[r²SCAN] YTi3Pd12 in P4/mmm, neutral Ti vacancy (site 2 of 2), 32-atom cell: electronic DOS in a window of about ±0.4 eV centered on the Fermi energy = 0.549 states/eV per atom
[mBEEF] Ti2CSi in P63/mmc, Ga substituting for Si, 5.56% Ga: electronic DOS in a window of about ±0.4 eV centered on the Fermi energy = 0.364 states/eV per atom
[HISS] RhPd3Y2Ge4 in C222: electronic DOS in a window of about ±0.4 eV centered on the Fermi energy = 0.345 states/eV per atom
[r²SCAN+rVV10] In4PdSr in P21/m, Au_Pd defect, 1-in-4 replacement: electronic DOS in a window of about ±0.4 eV centered on the Fermi energy = 0.340 states/eV per atom
[LDA] CsCl-type InRh in Pm-3m, Ta_Rh defect, 12.5% Ta doping: electronic DOS in a window of about ±0.4 eV centered on the Fermi energy = 0.661 states/eV per atom
[GGA-PBEsol] Pd5ZrSc4 in P4/mmm, Mg_Sc defect (site 2 of 2), 5% Mg doping: electronic DOS in a window of about ±0.4 eV centered on the Fermi energy = 0.777 states/eV per atom
[GGA-PBEsol] Cu12Ca in C2/m, neutral V_Cu defect (site 1 of 3), supercell of 26 atoms: electronic DOS in a window of about ±0.4 eV centered on the Fermi energy = 0.319 states/eV per atom
[r²SCAN] Ta2Pt9Ag in P4/mmm, neutral Pt vacancy (site 2 of 4), 24-atom cell: electronic DOS in a window of about ±0.4 eV centered on the Fermi energy = 0.389 states/eV per atom
[GGA-PBEsol] RuTi2 in Fmmm: electronic DOS in a window of about ±0.4 eV centered on the Fermi energy = 1.001 states/eV per atom
[HSE] SnSi6C2Ge5 in R3m: electronic DOS in a window of about ±0.4 eV centered on the Fermi energy = 0.032 states/eV per atom
[r²SCAN-L] Al5Ir in I4/mcm, neutral Al_i defect, supercell of 24 atoms: electronic DOS in a window of about ±0.4 eV centered on the Fermi energy = 0.228 states/eV per atom
[AM05] V6MgP4 in P-6m2: electronic DOS in a window of about ±0.4 eV centered on the Fermi energy = 0.853 states/eV per atom